Computed values

crystal  case  functional  remark  electron affinity χ [eV]
PtAsF  ultrathin sheet, in-plane uniaxial ε = +1.5%, ⊥ shortest lattice translation  DFT (LDA)  doubtful  4.49
NbWReS6  sheet, +1% uniaxial strain in its plane, at right angles to a shortest lattice vector  DFT (LDA)  -  4.73
BiSbS3  ultrathin sheet  HSE06@PBE  doubtful  5.16
Mo2SeS3  sheet  DFT (r2SCAN)  -  4.06